At the hybrid DFT (HSE06) level, a defect pair of a carbon-for-nitrogen substitution and a beryllium-for-aluminum substitution in wurtzite aluminum nitride (space group P63mc) (charge +1, spin 1/2, about Cs symmetry, nucleus: Al with 3 N at 1.86 to 1.88 Å and 1 C at 1.94 Å, 1.94 Å from the atom with the most spin) (remark: this charge is never the stable one) shows a quadrupole coupling eQVzz/h of ²⁷Al of 3.88 MHz, a field-gradient asymmetry η of 0.01, a net spin on the atom (in its Voronoi cell) of 0.008 electrons, a net s spin on the atom (in its PAW sphere) of -0.002 electrons, a net p spin on the atom (in its PAW sphere) of -0.003 electrons and a net d spin on the atom (in its PAW sphere) of 0.004 electrons.

According to DD-PBE0 on HSE06 geometries, an iridium-for-aluminum substitution in α-alumina (charge +3, spin 3/2, about C3 symmetry, nucleus: Al with 6 O at 1.78 to 2.15 Å, 2.79 Å from the atom with the most spin) has a quadrupole coupling eQVzz/h of ²⁷Al of 13.0 MHz and a net spin on the atom (in its Voronoi cell) of 0.000 electrons.